Simulation summary

According to HSE06, a substitutional Na impurity at the Sr site (Na_{Sr}) in cubic perovskite SrFeO3 (space group Pm-3m) (1 of 7 replaced) has a net spin magnetic moment per cell of 27 Bohr magnetons and a largest on-site spin moment of 3.525 Bohr magnetons.
At the r2SCAN level, a (001) slab of strontium nickel silicide (SrNiSi) (space group P213) (thickness t = 9.4 Å) shows a work function φ of 3.12 eV.
At the PBEsol level, the (110) surface of MoCo2Al (space group P4/mmm) (9.5 Å film) shows a calculated band-gap energy of 0.00 eV.
According to PET-MAD-S 1.6 (machine-learned potential), MgScS2 (space group R-3m) has a lowest zone-center optical phonon frequency (negative if imaginary) of 206.3 cm⁻¹.